{"compound": "Ir3O8", "space_group": "Cmmm", "method": "WC", "electronic density of states near the Fermi level (within about 0.4 eV) [states/eV per atom]": 0.708}
{"compound": "SbGa3Al2N6", "space_group": "P3m1", "method": "r2SCAN", "electronic density of states near the Fermi level (within about 0.4 eV) [states/eV per atom]": 0.191}
{"compound": "Ti4Ni4GeSi3", "space_group": "Pm", "method": "PBE", "electronic density of states near the Fermi level (within about 0.4 eV) [states/eV per atom]": 0.536}
{"compound": "Ge2SbGaTe5", "space_group": "P3m1", "system": "P3m1 configuration, 10% heteroatomic pairs", "method": "r2SCAN", "electronic density of states near the Fermi level (within about 0.4 eV) [states/eV per atom]": 0.310}